| compound | space group | functional | Js [T] | spin polarisation at the Fermi level [%] |
|---|---|---|---|---|
| tetragonal Fe4Pd15Cu | P4/mmm, no. 123 | r2SCAN | 0.75 | -54 |